Mg6AuBi2 (space group P-62m), (10-10) facet, 6.6 Å thick film by HISS (remark: doubtful) => density of states within about 0.2 eV of the Fermi level 0.160 states/eV per atom
PdTl2Br4Cl2 (space group I4/mmm) by HSE06 hybrid DFT => volume 30.3 Å³/atom
CsRbHgSn (space group Amm2), neutral cesium antisite on the rubidium site, supercell size: 32 atoms by r2SCAN meta-GGA => calculated widest gap near the Fermi level 0.462 eV, calculated gap between filled and empty levels 0.462 eV
Ba8AgAs5 (space group I-4), neutral silver antisite on the arsenic site (site 1 of 2), supercell size: 28 atoms by r²SCAN50 => largest spin moment on one atom 0.044 μB